r²SCAN predicts that a Zn atom (bonded to 4 O; 3.92 Å from the defect) at an O vacancy holding one H (charge -1; as H on metal; the missing O was bonded to 4 In; nearest metals In at 1.7 Å, In at 2.4 Å, In at 2.4 Å, In at 2.8 Å and Zn at 3.4 Å) in a-InZnO (In:Zn = 5:1) (remark: such values missed their lab check; a learned potential made the glass; metals trap two of the electrons, and in HSE06 such forms are almost never as stable as charge +1) has an electric quadrupole interaction constant C_Q(⁶⁷Zn) of -21.4 MHz and an EFG asymmetry parameter η of 0.64.
r²SCAN ΔSCF gives an O atom (of a hydroxyl; neighbours Zn at 1.90 Å (which has 4 O), Zn at 2.06 Å (4 O), In at 2.32 Å (6 O); H at 1.008 Å; 1.01 Å from the defect) at interstitial H (charge +1; as a hydroxyl; nearest metals Zn at 2.4 Å, Zn at 2.6 Å, Zn at 2.8 Å, Ga at 2.9 Å and In at 3.0 Å) in amorphous In-Ga-Zn oxide (In:Ga:Zn = 1:1:2) (remark: a learned potential made the glass; includes a lasting rearrangement of the glass; without the cell's charged background, about 0.2 eV higher per unit of positive charge) an O 1s core-level binding energy shift relative to the O average in the defect-free film of 1.50 eV.
r²SCAN+rVV10//rev-vdW-DF2 predicts that dissociation of adsorbed cyclo[C(CH3)(NCH3)N(CH3)SiH] into cyclo[C(CH3)(NCH3)N(CH3)Si]* and H* on Ni(111) (remark: not checked against measurements; a bond is so stretched that an adsorbate may be little more than its pieces) has a reaction energy for separately adsorbed reactants and products of -0.46 eV.
rev-vdW-DF2//r²SCAN+rVV10 gives the etch step (*Ge)2(*GeI)GeI + H(g) → Ge-H-Ge, with the radical bridging the two atoms whose bond has parted (H• breaking the Ge-Ge dimer bond) on germanium (100)-(2×1) with a single iodine on each dimer atom (1.28 nm² cell) (remark: not checked against measurements; other bonds change too; the product isn't quite the equation's) a reaction energy from the separated reactants to the product, at the best site found of -1.67 eV.
r²SCAN predicts that dissolved Re in Mo3Si (space group Pm-3n) (rich limits set by the pure elements or spontaneous vacancies, ignoring other compounds) (remark: not checked against measurements) has a Mo-rich equilibrium activation enthalpy of interstitial diffusion, with its most stable site as the zero of energy of 8.46 eV and a Si-rich equilibrium activation enthalpy of interstitial diffusion, with its most stable site as the zero of energy of 8.90 eV.
r²SCAN+rVV10 gives (Mg, V) co-doped layered hexagonal AlN with 8.33% Mg and 4.17% V on the cation sites, layers held flat (stress-free, one quasi-random Al42Mg4V2N48 cell) a volume per cation site of 19.73 Å^3 and an axial ratio of 1.255.
HSE06-D3(BJ)//r²SCAN+rVV10 gives the reaction Pd(PEt3)* + 2 Cl* → Pd vacancy + PdCl2(PEt3)(g) at a top Pd atom (originally bonded to 4 Cl) on (110) surface of α-PdCl2 (1.55 nm² cell) (remark: not checked against measurements) a desorption energy of the volatile etch product of 3.83 eV.
r²SCAN+rVV10 predicts that the removal of one surface atom as SiCl3(g) on 4H-SiC(11-20), originally bare, with an adsorbed HCl density of 11.2 nm⁻² (1.07 nm² cell) (remark: not checked against measurements; a rebuilt layer, which a real surface needn't reach; an upper bound) has a removal energy at the easiest site found, with any ligands taken from the surface of 3.80 eV.
r²SCAN on HSE06 geometries gives a complex of the Y vacancy and N replacing O in cubic yttrium(III) oxide (space group Ia-3, no. 206) (charge -3, spin 1/2, on the Y site with 6 O at a mean 2.28 Å, about C1 symmetry) a total net spin on nitrogen atoms of 0.90 electrons, a total net spin on oxygen atoms of 0.09 electrons and a total net spin on yttrium atoms of 0.01 electrons.
r²SCAN+rVV10//rev-vdW-DF2 gives the reaction SiH3N(CH3)2* → N(CH3)2* + SiH3* on Mo/Si-terminated tetragonal MoSi2(110) (remark: not checked against measurements) a reaction energy for separately adsorbed reactants and products of 0.37 eV.
HISS gives V_O+H near the a-Al2O3/SnO(001) interface (2.7 Å into the SnO from interface 1) (remark: one site in one model; includes a wider rearrangement of the stack; the passivant doesn't stay bonded at the defect; not checked against measurements) an E_bind of H (isolated-atom reference, positive = stable against loss of the atom), same charge +2 with and without the atom of 1.97 eV.
r²SCAN+rVV10 gives Cd-substituted ZnS in the layered hexagonal phase, kept flat, with Cd at 8.33% cation-site occupancy (stress-free, one quasi-random Zn44Cd4S48 cell) an effective coordination of Zn atoms of 3.3, an average bond distance of Zn to its bonded neighbors of 2.303 Å, an effective coordination of Cd atoms of 4.2, an average bond distance of Cd to its bonded neighbors of 2.545 Å, an effective coordination of S atoms of 3.4 and an average bond distance of S to its bonded neighbors of 2.319 Å.
TASK gives Hf-site Ga near the a-HfO2/a-InGa3Zn2O8 interface (6.1 Å into the amorphous HfO2 from interface 1, at a site bonded to 7 O) (remark: one site in one model; a metastable level in HSE06; the glass itself may hold the carrier; the same calculation in HSE06 missed its lab check) an ε(0/-1) − E_VBM, a-InGa3Zn2O8 of 0.42 eV.
PBEsol predicts that the band of the bend of OH bonded to two Hf (the 3rd highest in wavenumber of 3 such; 2 modes per cell) at the reacting site after the step N-H* + HfCl4 → N-HfCl3* + HCl on aminated monoclinic HfO2(001) with 3.8 bridging NH2 and 3.8 bridging OH per nm² (1.1 nm² cell) (remark: such values missed their lab check in r2SCAN+rVV10; the product may have lower forms) has a harmonic freq. (intensity-weighted avg.) of 916 cm^-1.
r²SCAN on HSE06 geometries predicts that a complex of P replacing Si and La replacing Hf in hafnon (hafnium orthosilicate) (charge -1, spin 1/2, about C1 symmetry, nucleus: Si with 4 O at 1.62 to 1.63 Å, 3.29 Å from the atom with the most spin) (remark: this charge is never the stable one; the isotropic part lacks core polarization) has an isotropic ²⁹Si hyperfine parameter A_iso of 1.30 MHz and a ²⁹Si dipolar hyperfine coupling T (A∥ = a_iso + 2T) of -0.66 MHz.
HSE06 gives Cl on O's site in amorphous In-Ga oxide (In:Ga = 1:5) (at an O site originally bonded to Ga at 1.89 Å, Ga at 1.93 Å, Ga at 2.06 Å, Ga at 2.28 Å) (remark: a learned potential made the glass; not checked against measurements; one site in one model; includes a lasting rearrangement of the glass; a lower form of another sort isn't counted) a Fermi level, counted upwards from the conduction band minimum, at which the ion takes two electrons and parts into a neutral O vacancy and a distant ion (charge +1) of 0.10 eV.
r²SCAN predicts that cleavage fracture on a (10-10) plane decorated with Ca_Al substitutional defects in aluminum nitride (space group P63mc, no. 186) (wurtzite structure, 1.62 Ca per nm² or 1 per 4 primitive cells of the plane, neutral cell, cut between atomic planes 1.79 Å apart, with Al and N outermost on both sides, with Ca on the relaxed surface after cleaving) has a QTAIM atomic charge q(Ca) of 1.52 e, a shortest calcium-nitrogen distance of 2.26 Å, a signed perpendicular distance Δz of Ca above the outermost atom of the host of 0.63 Å and a local magnetic moment on Ca of 0.00 Bohr magnetons.
BEEF-vdW on rev-vdW-DF2 geometries gives an ordered monolayer of the alcohol C12H26O (R-OH → RO* + ½ H2, R = dodecyl) on clean Co(0001) (3.81 molecules per nm², 1 per cell) (remark: not checked against measurements; uncertain by about 0.2 μB) a spin moment change Δms of the FM slab on coating of 0.0 μB per molecule.
r²SCAN gives Be on C's site next to Be on C's site in C (space group Fd-3m) (charge -2) (remark: such values missed their lab check; one k-point can split like atoms by about 0.3 eV) a ΔEB(C 1s) relative to the perfect crystal (initial state, mean of 6 atoms 2.0 Å from the defect centre) of -3.75 eV, a ΔEB(C 1s) relative to the perfect crystal (initial state, mean of 3 atoms 2.7 Å from the defect centre) of -1.77 eV and a ΔEB(C 1s) relative to the perfect crystal (initial state, mean of 6 atoms 3.2 Å from the defect centre) of -1.36 eV.
r²SCAN+rVV10 predicts that the band of the antisymmetric C-H stretch of CH3 bonded to N (the lower in wavenumber of 2 such; 2 modes per cell) at the reacting site before the step O-H* + (O)2Hf(C5H5)(NMe2)* → (O)3Hf(C5H5)* + HNMe2 (earlier: HfCp(NMe2)3 binds at O-H and loses NMe2 as HNMe2, then the grafted group loses NMe2 as HNMe2 to another O-H) on a-SiO2 surface at a coverage of 4.1 OH/nm² (1.5 nm² cell) (remark: such values missed their lab check in r2SCAN+rVV10; one small patch, and a learned potential made the glass) has a min. harmonic freq. in the band of 3008 cm^-1, a harmonic vibrational frequency of the band's highest mode of 3016 cm^-1, a harmonic infrared absorption frequency for surface-normal polarisation of 3009 cm^-1 and a harmonic frequency for in-plane polarization of 3014 cm^-1.
ωB97M-V/C-PCM//B3LYP-D4 gives the aqueous cleavage of the Si-Si bond of Si(OH)2-Si on an edge of a ten-atom cage cut from silicon and capped with H, as on a (100) face (a cluster model of silicon) by acid hydrolysis with H3O⁺ (3 further explicit waters, etchant at 1 mol/L, direct path with no adduct) (remark: this method missed its lab check; the change with temperature is unreliable; probably too high, as the hydronium must stay beside the bond) a log₁₀(k_TST/s⁻¹) per bond (80 °C, [etchant] = 1 M) of -9.9 and a log₁₀(k_TST/s⁻¹) per bond (160 °C, [etchant] = 1 M) of -7.9.
TASK predicts that a Ge dangling bond (backed by two Si and one Ge) with added NH2 near the interface of SiO2 on relaxed Si0.5Ge0.5(001) (0.9 Å into the Si0.5Ge0.5 from interface 1) (remark: one site in one model; shallow levels aren't counted; a lower structure may be missing) has a stable charge state across the Si0.5Ge0.5 band gap of 0.00 e.
LAK on r²SCAN geometries gives CdTe (F-43m) with Al on 6.25% of the Cd sites (9.0×10²⁰ cm⁻³) (periodic array of neutral dopants, at the undoped r2SCAN+rVV10 lattice, no spin-orbit coupling) (remark: not checked against measurements) an impurity scattering potential for electrons (rms matrix element times cell volume) at q = 0.96 Å⁻¹ and 1.06 eV from the conduction band edge of 45 eV Å³.
rev-vdW-DF2 predicts that Al(C2H5)3Cl on Al/Ru-terminated RuAl(110) (remark: a bond is so stretched that an adsorbate may be little more than its pieces; some starts fell apart, so it may be short-lived) has a d_max(Al-C) within the adsorbate of 2.46 Å, a maximum C-C bond length within the adsorbate of 1.54 Å, an adsorbate C–H bond length of 1.20 Å and an adsorbate Al–H bond length of 2.02 Å.